Computed values

magnesium cyanamide (MgCN2) (R-3m), nitrogen-site selenium, 1 out of 32
functional: vdW-DF2
remark: doubtful: it includes the strain energy of another functional's geometry
substitution energy: 5.51 eV

RhNi4Cu15 (P4/mmm), nickel-site iron (site 2 of 2), 25% Fe doping
functional: rev-vdW-DF2
near-Fermi-level density of states (DOS, window half-width ≈ 0.4 eV): 0.792 states/eV per atom
spin polarization ratio near the Fermi energy: -19.99 %
total spin moment m_s of the cell: 2.788 μB
maximum local spin moment: 2.663 μB

CdZn3O4 (R-3m)
functional: MACE-MPA-0 (machine-learned potential)
single-crystal elastic constant C44: 51.78 GPa
ν_H: 0.350

NbWCrMn (F-43m), neutral W vacancy, 32-atom cell, from the pure elements
functional: MACE-MPA-0 (machine-learned potential)
formation enthalpy: 3.19 eV